AgZn₂AlSe₄ (I4̄2m, #121), In incorporated on the Zn sublattice (In_{Zn}), at the allowed chemical potentials that minimize its formation energy; r2SCAN with HSE06 band edges (remark: further charges may be stable); formation energy in the +1 charge state with the Fermi level at the valence band maximum -0.94 eV; formation energy in the -1 charge state with the Fermi level at the valence band maximum 3.56 eV
CuGeAsS (R3m, #160), Ge-on-Cu antisite defect (Ge_{Cu}), at the allowed chemical potentials that minimize its formation energy; r2SCAN with HSE06 band edges (remark: further charges may be stable); formation energy in the +1 charge state with the Fermi level at the valence band maximum 1.58 eV; formation energy in the 0 charge state with the Fermi level at the valence band maximum 1.95 eV
Zn₅Al₃ (010) surface (Cmmm, #65), outermost layer Zn₂Al₂, subsurface Zn₃Al; r2SCAN; workfunction 4.55 eV
Zn₄TeSe₃ (P4̄3m, #215), Te vacancy (V_{Te}); DD-RSH-CAM (remark: further charges may be stable); (+2/0) defect level above the top of the valence band 1.26 eV; (+2/0) defect level below the bottom of the conduction band 1.35 eV; acceptor ionization energy (0/-1) 2.39 eV; (0/-1) defect level below the bottom of the conduction band 0.21 eV; (-1/-2) defect level above the top of the valence band 2.46 eV; (-1/-2) defect level below the bottom of the conduction band 0.15 eV
Ba₃HfF₁₀ (Cmcm, #63), K incorporated on the Ba sublattice (K_{Ba}), 4c site (0, 0.11, 0.25); r2SCAN with HSE06 band edges (remark: further charges may be stable); emission linewidth at 300 K for electron capture by the 0 charge state 1.04 eV
Si, vacancy-assisted diffusion of substitutional Al on Si sites, q=-1; HSE06 (remark: In r2SCAN, at the lowest form, the triplet lies only +0.06 eV from the closed shell before it relaxes, and it has a path only in the smaller cell); 3D migration energy barrier Em 1.68 eV
Ni2Pt (C2/m), (001) surface, ending in half a plane of Ni over Ni and Pt; r2SCAN; surface energy 2.31 J/m2
BiSb₃Te₆ (0001) surface (R3m, #160), outermost layer Te, subsurface Sb, Te, Sb, Te, Te and Bi, from the bulk band edges; r2SCAN+rVV10; VBM depth below vacuum 4.83 eV
SrS2 (I4/mcm), As on S's site; HSE06; acceptor ionization energy (0/-1) 0.80 eV; (0/-1) defect level below the bottom of the conduction band 1.55 eV
Ca₂VO₄Cl (Pbcm, #57); r2SCAN with HSE06 band edges (remark: only lower bounds); p-type pinning level above the valence band edge 0.86 eV; n-type doping limit (E_CBM − EF) -0.36 eV
BN, Ta migration by the interstitial mechanism, zinc-blende, charge +2, unpaired electrons: 1; RPA+ on r2SCAN's orbitals (remark: this method missed its lab check); energy barrier for migration in three dimensions 2.35 eV
Hf₂ON₂ (I4/mmm, #139), Hf vacancy (V_{Hf}), at the allowed chemical potentials that minimize its formation energy; r2SCAN with HSE06 band edges (remark: further charges may be stable); formation energy with the Fermi level at midgap 9.96 eV